Computed values

La2CrO2I4 [P21/m], element: Cr | PBEsol+U+V | average linear-response Hubbard U: 5.81 eV | mean extended Hubbard parameter V for metal–ligand pairs (linear response): 0.04 eV | fraction of d character at the top of the valence band in PBEsol+U+V: 7 %
CrMoO3 [R-3], element: Mo | PBEsol+U+V | average linear-response Hubbard U: 4.54 eV | mean extended Hubbard parameter V for metal–ligand pairs (linear response): 0.95 eV | fraction of d character at the top of the valence band in PBEsol+U+V: 59 %
Mn$_{4}$NCl$_{5}$ [C2/m, No. 12], element: Mn | PBEsol+U+V | average linear-response Hubbard U: 5.63 eV | mean extended Hubbard parameter V for metal–ligand pairs (linear response): 0.18 eV | fraction of d character at the top of the valence band in PBEsol+U+V: 23 %
V$_{2}$SbO$_{6}$ [P4$_{2}$/mnm, No. 136], element: V | PBEsol+U+V | average linear-response Hubbard U: 6.63 eV | mean extended Hubbard parameter V for metal–ligand pairs (linear response): 1.29 eV | fraction of d character at the top of the valence band in PBEsol+U+V: 27 %
Co$_{3}$As$_{2}$O$_{6}$ [I$\bar{4}$3m, No. 217], element: Co | PBEsol+U+V | average linear-response Hubbard U: 7.80 eV | mean extended Hubbard parameter V for metal–ligand pairs (linear response): 1.22 eV | fraction of d character at the top of the valence band in PBEsol+U+V: 10 %
Cs2AgAuCl6 [P-1], element: Au | PBEsol+U+V | average linear-response Hubbard U: 6.25 eV | mean extended Hubbard parameter V for metal–ligand pairs (linear response): 0.09 eV | fraction of d character at the top of the valence band in PBEsol+U+V: 36 %
Na$_{3}$VNF$_{5}$ [P$\bar{1}$, No. 2], element: V | PBEsol+U+V | average linear-response Hubbard U: 6.84 eV | mean extended Hubbard parameter V for metal–ligand pairs (linear response): 1.37 eV | fraction of d character at the top of the valence band in PBEsol+U+V: 61 %
RbCoO$_{2}$ [Pna2$_{1}$, No. 33], element: Co | PBEsol+U+V | average linear-response Hubbard U: 7.17 eV | mean extended Hubbard parameter V for metal–ligand pairs (linear response): 1.65 eV | fraction of d character at the top of the valence band in PBEsol+U+V: 17 %
KFeS$_{2}$ [P2$_{1}$/c, No. 14], element: Fe | PBEsol+U+V | average linear-response Hubbard U: 5.65 eV | mean extended Hubbard parameter V for metal–ligand pairs (linear response): 0.65 eV | fraction of d character at the top of the valence band in PBEsol+U+V: 8 %
Sr4MnO5 [C2/m], element: Mn | PBEsol+U+V | average linear-response Hubbard U: 6.28 eV | mean extended Hubbard parameter V for metal–ligand pairs (linear response): 0.96 eV | fraction of d character at the top of the valence band in PBEsol+U+V: 22 %
Rb2NiMnCl6 [P4/mmm], element: Ni | PBEsol+U+V | average linear-response Hubbard U: 6.80 eV | mean extended Hubbard parameter V for metal–ligand pairs (linear response): 0.38 eV | fraction of d character at the top of the valence band in PBEsol+U+V: 4 %
CoMnF6 [R-3], element: Co | PBEsol+U+V | average linear-response Hubbard U: 8.72 eV | mean extended Hubbard parameter V for metal–ligand pairs (linear response): 1.39 eV | fraction of d character at the top of the valence band in PBEsol+U+V: 19 %
CoF$_{3}$ [Pnma, No. 62], element: Co | PBEsol+U+V | average linear-response Hubbard U: 6.72 eV | mean extended Hubbard parameter V for metal–ligand pairs (linear response): 1.38 eV | fraction of d character at the top of the valence band in PBEsol+U+V: 11 %
beta-MnO$_{2}$, element: Mn | PBEsol+U+V | average linear-response Hubbard U: 7.77 eV | mean extended Hubbard parameter V for metal–ligand pairs (linear response): 1.48 eV | fraction of d character at the top of the valence band in PBEsol+U+V: 1 %
FeF$_{3}$ [Im$\bar{3}$, No. 204], element: Fe | PBEsol+U+V | average linear-response Hubbard U: 6.04 eV | mean extended Hubbard parameter V for metal–ligand pairs (linear response): 1.44 eV | fraction of d character at the top of the valence band in PBEsol+U+V: 14 %
Rb$_{2}$OsNbO$_{6}$ [P6$_{3}$mc, No. 186], element: Os | PBEsol+U+V | average linear-response Hubbard U: 4.34 eV | mean extended Hubbard parameter V for metal–ligand pairs (linear response): 1.15 eV | fraction of d character at the top of the valence band in PBEsol+U+V: 29 %